{"compound": "α-Al2O3", "space_group": "R-3c", "system": "F on O's site next to La on Al's site, charge 0, spin 1/2, about C1 symmetry, nucleus: O with 4 Al at 1.86 to 1.98 Å, 1.9 Å from the atom with the most spin", "method": "r²SCAN on HSE06 geometries", "remark": "this charge is never the stable one", "CQ(¹⁷O) [MHz]": 2.18, "Voronoi spin population of the atom [electrons]": 0.036}
{"compound": "monoclinic HfO₂", "space_group": "P2₁/c", "system": "(Liᵢ + C_O) complex, charge 0, spin 1/2, on the O site with 4 Hf at a mean 2.20 Å, about C1 symmetry, nucleus: O with 4 Hf at 2.16 to 2.28 Å, 2.64 Å from the atom with the most spin", "method": "DD-PBE0 on HSE06 geometries", "remark": "the sign means little, as η is near 1", "CQ(¹⁷O) [MHz]": 0.42}